DFT results

monoclinic ordered Hf₀.₅Ti₀.₅WSi₂ (Pm, #6) / BEEF-vdW / mean density of states in a window of roughly ±0.4 eV centred on EF 0.449 states/eV per atom
CoIrRu16 (C2/m) / WC / mean density of states in a window of roughly ±0.4 eV centred on EF 1.087 states/eV per atom
orthorhombic SrRh₂B₂ (Fddd, #70), oxygen substituting for boron (O_B), 1 out of 12 / DFT (r2SCAN) / mean density of states in a window of roughly ±0.4 eV centred on EF 0.267 states/eV per atom
monoclinic TaSe₂ (tantalum diselenide) (Cm, #8) / r2SCAN+SOC / mean density of states in a window of roughly ±0.4 eV centred on EF 0.599 states/eV per atom
Zr2TiN (Immm), neutral C interstitial, 36-atom cell / HISS / mean density of states in a window of roughly ±0.4 eV centred on EF 0.371 states/eV per atom
Ca2PdPtIn (C2) / DFT (r2SCAN) / mean density of states in a window of roughly ±0.4 eV centred on EF 0.367 states/eV per atom / isotropic shear modulus μ (Hill approximation) 29.04 GPa / Young's modulus E in the Hill approximation 76.60 GPa / excess enthalpy over a mechanical mixture of C2/c Ca₂Pt₂In and C2/c Ca₂Pd₂In -3.132 meV per atom / Voigt-Reuss-Hill Poisson ratio ν_VRH 0.319 / isotropic aggregate VP 3.881 km s⁻¹
B2 VRu (Pm3̄m, #221), sodium substituting for vanadium (Na_V), 1 out of 16 / DFT-PBEsol / mean density of states in a window of roughly ±0.4 eV centred on EF 1.312 states/eV per atom
Fe4IrCoSi2 (P-4m2), neutral Ir vacancy, 32-atom cell / DFT-PBEsol / mean density of states in a window of roughly ±0.4 eV centred on EF 0.601 states/eV per atom / electron spin polarization in an energy window around EF 2.86 % / total magnetization of the cell 36.38 μ_B / largest on-site spin moment 2.684 μ_B
orthorhombic UCo₂Si₂ (Fmmm, #69) / hybrid DFT (HSE06) / mean density of states in a window of roughly ±0.4 eV centred on EF 0.355 states/eV per atom / largest on-site spin moment 1.954 μ_B
Al3Ir (P63/mmc, no. 194), Bi-for-Ir substitution, 25% Bi / DFT-PBEsol / mean density of states in a window of roughly ±0.4 eV centred on EF 0.270 states/eV per atom
B2 ruthenium aluminide / optB88-vdW / mean density of states in a window of roughly ±0.4 eV centred on EF 0.757 states/eV per atom
triclinic Hf₃Sn₂Se₅Te₅ (P1, #1) / TM / mean density of states in a window of roughly ±0.4 eV centred on EF 0.206 states/eV per atom